MACE-MPA-0 (machine-learned potential) gives a S substitutional on Cl in ClCuH3N [I213, cubic] (substituted fraction x = 1/8) a substitution energy of 1.60 eV.

WC gives Ag substituting for Mg in MgTiFe4 [F-43m] (1 in 4) (remark: doubtful: it includes the strain energy of another functional's geometry) a substitution energy of 0.68 eV.

BEEF-vdW predicts that a Cl substitutional on O (4-fold site) in BiMg2O6V [Cmcm, orthorhombic] (substituted fraction x = 1/24) (remark: doubtful: it includes the strain energy of another functional's geometry) has a substitution energy of 3.40 eV.

PET-OMat-S (machine-learned potential) predicts that a substitutional Fe atom in hcp nickel [P63/mmc, hexagonal] (substituted fraction x = 1/36) has a substitution energy of -0.43 eV.

r²SCAN+rVV10 predicts that Sn substituting for Bi in Rb2KAu3Bi2 [R-3m] (1 in 8) (remark: doubtful) has a substitution energy of 0.39 eV.

DFT-HSE06 predicts that an Au substitutional on Cu (next to 8 Cu and 4 Rh) in Cu5Rh2 [P-1, triclinic] (substituted fraction x = 1/20) has a substitution energy of 0.11 eV.

DFT-PBEsol predicts that Mn substituting for Fe in EuFe4Sb12 [Im-3] (1 in 8) (remark: not the ground state; doubtful: the cells may be in different spin or electronic states, so their differences needn't come from the stated change) has a substitution energy of 0.10 eV.

DFT-r2SCAN predicts that a Zn substitutional on Al in ordered In0.75Al0.25As0.25Sb0.75 [P3m1, trigonal] (substituted fraction x = 1/4) has a substitution energy of 0.44 eV.